Q: What does r2SCAN+rVV10 with PBEsol's Born charges and ε∞ give for a (111)-oriented SrTiO3/CaTiO3 perovskite superlattice (3 and 1 cation planes in turn, stress-free, space group P1, pseudocubic axes a ≤ b ≤ c, single domain at 0 K and fixed strain) (remark: this method missed its lab check; functionals disagree over twofold along one direction; functionals disagree on how polar it is; the cell is polar, so this may be a frozen ferroelectric's response; omits the quantum motion that keeps real SrTiO3 non-polar)?
A: The mean static permittivity is 175, the static permittivity normal to the layers is 130, the static permittivity along a is 172, the static permittivity along b is 165 and the static permittivity along c is 187.

Task: estimate the DFT-PBEsol result for polar o-HfO2 co-doped with cation-site Sc (3.12%) and anion-site F (1.56%) (stress-free, one quasi-random Hf31ScO63F cell).
Answer: mean static permittivity (at fixed strain) 22.0, static permittivity along the long axis a (at fixed strain) 19.7, static permittivity along b (at fixed strain) 24.1 and static permittivity along the polar axis c (at fixed strain) 22.2